| compound | space group | case | theory | remark | result |
|---|---|---|---|---|---|
| clean tungsten (110) surface | - | ordered monolayer of the thiol C6H6S (R-SH → RS* + ½ H2, R = phenyl), areal density 4.72 nm⁻², 2-molecule supercell | rev-vdW-DF2 | this kind of calculation missed its lab check; such tilts were far too large | average angle between the molecular tails and the surface normal 11.5 ° |
| hydroxylated m-ZrO2(-111) slab carrying 4.5 bridging OH per nm² | - | acetylacetone (enol) adsorbed, at a gas pressure of 10 Pa, in a 1.33 nm² simulation cell | transition-state theory on optB88-vdW//r2SCAN+rVV10 | not checked against measurements | base-10 logarithm of the equilibrium fractional coverage of the intact adsorbate at 250 °C, without reactions -3.3 |
| single F-for-O substitution in a low-density model of amorphous InGaZnO4 at 5.24 g/cm³ | - | O site, d(O–Zn) = 1.99, 2.00 Å and d(O–In) = 2.05, 2.16 Å in the pristine structure | r2SCAN meta-GGA | a learned potential made the glass; not checked against measurements; one site in one model; in a larger cell the conduction band may take its electrons; the ion has left its site, so it's more like an interstitial near a neutral vacancy | trap depth E_c − E_t (+/-) -0.43 eV |
| single W atom on free-standing ML 1T-SnS2 with a top-bottom S vacancy pair at the shortest possible separation | - | at the top of the penetration barrier | r2SCAN+rVV10 | - | ΔE_def(sheet) 5.90 eV |
| Pca2₁ Hf0.5Zr0.5O2 with 6.25% Gd on cation sites, compensated by vacancies on 1.56% of O sites | - | stress-free, one Hf15Zr15Gd2O63 SQS, monodomain, 1 = long axis, 3 = polarization direction with fluorite as the nonpolar reference | HSE06 hybrid DFT | not checked against measurements | stiffness coefficient C44 88 GPa; stiffness coefficient C55 74 GPa; stiffness coefficient C66 112 GPa |
| Si-doped ZnO (P63mc, 6.25% of Zn sites substituted, 2.6×10²¹ cm⁻³) | - | periodic dopants in the neutral charge state, lattice vectors of the r2SCAN-relaxed undoped host, spin-orbit effects omitted | r2SCAN meta-GGA | not checked against measurements | ratio of doped to pristine band group velocity at the Fermi level, with supercell folding corrected for 0.96; retained spectral weight (unfolded band, Fermi surface) 75 %; relative Si weight in the band's Fermi-surface states 1.9 %; replaced-atom character of the undoped band at the Fermi surface 2.5 % |
| ScSi | Cmcm | randomly placed Sc atoms on Si sites, 6.2 per 100 lattice sites, or 12% of the Si sites, atoms at rest, averaged over directions | LDA + Kubo-Greenwood on PBEsol geometries | not checked against measurements | ρ_res 161 μΩ-cm; ρ_res/c (c = defect concentration) 26 μΩ cm per % of sites |
| amorphous In-Ga-Zn oxide (In:Ga:Zn = 2:1:1) | - | O atom (bonded to 2 In and 2 Zn; 3.82 Å from the defect) at interstitial H (charge +1; as a hydroxyl; nearest metals Zn at 2.2 Å, Ga at 2.4 Å, Zn at 2.4 Å, In at 2.6 Å and In at 2.8 Å) | r2SCAN meta-GGA | such values missed their lab check; a learned potential made the glass | oxygen-17 quadrupolar coupling C_Q 0.99 MHz; EFG tensor asymmetry 0.56 |
| bare Si(100) p(2×2) surface with tilted dimers | - | W atom (in Cl2OW; bonded to O and 2 Cl, and to Si of the surface) of reacted WOCl4 (split into Cl2OW (on Si) and 2 × Cl (on Si)), adsorbed at an areal density of 0.85/nm² | r2SCAN ΔSCF on r2SCAN+rVV10 geometries | not checked against measurements; other products may be lower; less sure for a transition metal in a compound | initial-state part of the W 4f7/2 shift (relative to W bonded to O and 4 Cl in gaseous WOCl4) -2.38 eV |
| single Cr atom on free-standing ML 1T-PtSe2 with a top-bottom Se vacancy pair at the shortest possible separation | - | adatom at its adsorption site, supercell with 46 sheet atoms | r2SCAN+rVV10 | - | ε_HOMO relative to E_vac on the atom's side -5.35 eV; E_LUMO − E_vac (atom side) -5.07 eV |
| Al3Ru2 | I4/mmm, No. 139 | aluminum self-interstitial | RPBE + transition-state theory with r2SCAN vibrations | the same calculation in r2SCAN missed its lab check on diffusion in compounds; the barrier is too low for transition-state theory; uses lower magnetic states in which it wasn't relaxed | log10 D_defect (cm²/s) at 300 °C, in-plane (⊥ c) -3.5 |
| gaseous GaMe3(C2H4) | - | name: (ethylene)trimethylgallium | ωB97M-V without VV10//ωB97X-D3(BJ) | - | net dipole moment 1.69 D |
| gaseous Nb(O)H3⁻ | - | doublet, anion of: trihydridooxoniobium | ωB97X-D3(BJ) | - | r(Nb-O) 1.714 Å; shortest central atom–ligand distance d(Nb–H) 1.828 Å; longest center-to-ligand Nb–H distance 1.904 Å; smallest angle between two Nb–H bonds at the same Nb atom 91 °; widest angle at niobium between two Nb–H bonds 115 °; smallest angle subtended at niobium by its hydrogen and oxygen neighbours 107 ° |
| gas-phase dissociation MgCp⁻ → Mg + Cp⁻ | - | - | ωB97M-V//ωB97X-D3(BJ) | not checked against measurements | ΔE_diss(0 K) 0.98 eV |
| C2H4* -> CH2CH* + H* on δ-Ni2Si(100) with Ni termination, in the b < a < c setting | - | - | harmonic transition-state theory on r2SCAN+rVV10//rev-vdW-DF2 | the same calculation in rev-vdW-DF2 missed its lab check on barriers | log10(k_f/s⁻¹) at 200 °C 4.2; log10(k_f/s⁻¹) at 300 °C 5.6; log10(k_f/s⁻¹) at 400 °C 6.6; lg(k_rev/s⁻¹) at 300 °C, site-normalised, unit coverages 9.3; log10 of the reactive sticking coefficient at 300 °C 0.0 |
| reaction Ru(C6H6)(chd)* → Ru(cyclo[CCHCHCHCHCH])(chd)* + H* on Ru(0001) precovered with 10.1 H per nm² | - | 1.59 nm² cell, chd: 1,3-cyclohexadiene | harmonic transition-state theory on optB88-vdW//rev-vdW-DF2 | the same calculation in rev-vdW-DF2 missed its lab check on clean surfaces' barriers; the search may have missed a lower arrangement of the layer; any barrier to entering the layer is left out; may be too fast, as any rise to the separated fragments isn't counted | log10 γ (reaction probability per gas-phase collision with the surface, no blocking by the layer, 300 °C) 0.0 |